BaO(100)/PrSF(001) stack, fit 2
functional: r2SCAN+rVV10
ideal work of separation: 0.358 J/m²
minimum interfacial distance: 3.53 angstrom
interfacial dipole: -1.31 eV

P-3m1 CaMg2Bi2(0001) on P4mm BaTiO3(100)
functional: r2SCAN+rVV10
ideal work of separation: 1.39 J/m²
minimum interfacial distance: 2.04 angstrom
interfacial dipole: -0.332 eV

Cu(110)/InP(110) stack
functional: r2SCAN+rVV10
remark: this method failed a lab check: work of separation
ideal work of separation: 1.84 J/m²

ZrIr3(111)/hexagonal C(0001) stack
functional: r2SCAN+rVV10
ideal work of separation: 0.746 J/m²
minimum interfacial distance: 2.22 angstrom
work function of ZrIr3 minus that of C: 0.441 eV

RuO2(110)/Ta(110) stack
functional: r2SCAN+rVV10
ideal work of separation: 4.95 J/m²
minimum interfacial distance: 1.88 angstrom
work function of RuO2 minus that of Ta: 0.526 eV

F-43m SiC(110) on P21/m ZrS3(001), fit 2
functional: r2SCAN+rVV10
ideal work of separation: 0.433 J/m²
minimum interfacial distance: 1.90 angstrom
interfacial dipole: 0.0741 eV

AuSn4(010)/cubic TaN(100) stack, fit 2
functional: r2SCAN+rVV10
ideal work of separation: 1.38 J/m²
minimum interfacial distance: 2.46 angstrom
work function of AuSn4 minus that of TaN: 1.13 eV

Au(100)/CuFeO2(01-12) stack
functional: r2SCAN+rVV10
remark: this method failed a lab check: work of separation
ideal work of separation: 1.19 J/m²

HfTe3(001)/AuSn4(001) stack
functional: r2SCAN+rVV10
ideal work of separation: 0.517 J/m²
minimum interfacial distance: 3.02 angstrom
work function of HfTe3 minus that of AuSn4: 0.656 eV

R-3m SnSb2Te4(0001) on C2/c BiVO4(010)
functional: r2SCAN+rVV10
ideal work of separation: 0.324 J/m²
minimum interfacial distance: 3.11 angstrom
interfacial dipole: -0.592 eV

Pd3Sn(100)/AgIn5Se8(001) stack
functional: r2SCAN+rVV10
remark: this method failed a lab check: work of separation
ideal work of separation: 1.47 J/m²

Fm-3m Al(100) on Pnma InSbS3(001)
functional: r2SCAN+rVV10
remark: this method failed a lab check: work of separation
ideal work of separation: 0.882 J/m²

SnO2(100)/Ge(110) stack
functional: r2SCAN+rVV10
ideal work of separation: 1.56 J/m²
minimum interfacial distance: 1.82 angstrom
interfacial dipole: 1.07 eV

I4/mmm In(110) on I41/amd Mo2N(001)
functional: r2SCAN+rVV10
ideal work of separation: 2.13 J/m²
minimum interfacial distance: 2.59 angstrom
work function of In minus that of Mo2N: 0.342 eV

two-layer Bi2S3 slab
functional: r2SCAN+rVV10
remark: this method failed a lab check: work of separation
W_sep: 0.270 J/m²

Mo2C(010)/ZnV2O6(001) stack
functional: r2SCAN+rVV10
remark: this method failed a lab check: work of separation
ideal work of separation: 2.23 J/m²

Pnma SrCaSi(001) on P-3m1 SnS2(0001)
functional: r2SCAN+rVV10
ideal work of separation: 1.63 J/m²
minimum interfacial distance: 2.16 angstrom
interfacial dipole: -2.68 eV

NbAs2(001)/TiIr3(110) stack
functional: r2SCAN+rVV10
ideal work of separation: 4.20 J/m²
minimum interfacial distance: 2.39 angstrom
work function of NbAs2 minus that of TiIr3: -0.709 eV

NbSe2(0001)/CaZn2P2(0001) stack
functional: r2SCAN+rVV10
remark: this method failed a lab check: work of separation
ideal work of separation: 0.546 J/m²

Ta3AlC2(0001)/PbS(111) stack
functional: r2SCAN+rVV10
remark: this method failed a lab check: work of separation
ideal work of separation: 2.06 J/m²

YCu5(0001)/AlInAs2(001) [zincblende (100)] stack
functional: r2SCAN+rVV10
remark: this method failed a lab check: work of separation
ideal work of separation: 1.62 J/m²

NiAl(110)/GaTe(20-1) stack
functional: r2SCAN+rVV10
remark: this method failed a lab check: work of separation
ideal work of separation: 0.339 J/m²

ZrNi3(10-10)/LaCu2(10-10) stack, fit 2
functional: r2SCAN+rVV10
ideal work of separation: 3.55 J/m²
minimum interfacial distance: 2.28 angstrom
work function of ZrNi3 minus that of LaCu2: -0.134 eV

In(101)/MnAs(10-11) stack, fit 2
functional: r2SCAN+rVV10
ideal work of separation: 1.42 J/m²
minimum interfacial distance: 2.73 angstrom
work function of In minus that of MnAs: 0.526 eV